{"compound": "SrTlMnO4", "space_group": "No. 19", "method": "PBE+U", "largest spin moment on one atom [μB]": 1.950}
{"compound": "ordered In0.5GaAl0.5S3", "space_group": "No. 146", "method": "GGA-PBEsol", "hole mass (harmonic mean over directions) [m_e]": 0.608}
{"compound": "Al3InSb4", "space_group": "P-43m", "method": "SevenNet-l3i5 (machine-learned potential)", "volume [Å³/atom]": 31.7}
{"compound": "Ga2AlP3", "space_group": "No. 119", "method": "rSCAN", "hole mass (harmonic mean over directions) [m_e]": 0.272}
{"compound": "V2IrNiSi2", "space_group": "No. 160", "method": "GGA-PBE", "density of states within about 0.2 eV of the Fermi level [states/eV per atom]": 0.752}
{"compound": "ordered MoSSe0.5Te0.5", "space_group": "No. 156", "system": "ε = +2% along [11-20], all other strain components zero", "method": "SCAN", "calculated smallest direct gap [eV]": 0.380}
{"compound": "Hf4AgCu", "space_group": "No. 12", "system": "-3% strain applied along the [001] axis", "method": "GGA-PBEsol", "volume [Å³/atom]": 18.8}
{"compound": "ordered Ta0.5Nb0.5MoNi6", "space_group": "No. 25", "system": "under biaxial strain of -1.5% in the (001) plane", "method": "DFT-LDA", "volume [Å³/atom]": 11.2}
{"compound": "SnSi3O8", "space_group": "C2/m", "method": "GGA-PBE", "calculated smallest direct gap [eV]": 3.052}
{"compound": "CdSbSnI", "space_group": "Pmmn", "method": "GGA-PBEsol", "density [g/cm³]": 6.700, "mean distance to the nearest neighbour [Å]": 3.059, "lattice constant a [Å]": 4.155, "lattice constant b [Å]": 4.282, "lattice constant c [Å]": 13.37, "mean distance from the I site to its 4 nearest neighbours [Å]": 3.280}
{"compound": "Ta2NiSe5", "system": "freestanding sheet", "method": "GGA-PBE", "lattice constant a [Å]": 3.497, "lattice constant b [Å]": 15.74, "mean distance to the nearest neighbour [Å]": 2.480, "height between the outermost atoms [Å]": 4.409, "shortest distance from Ta to its first shell of neighbours [Å]": 2.572, "longest distance from Ta to its first shell of neighbours [Å]": 2.827}
{"compound": "Y2HfGeO7", "space_group": "No. 8", "method": "PW91", "mean electron mass [m_e]": 0.50}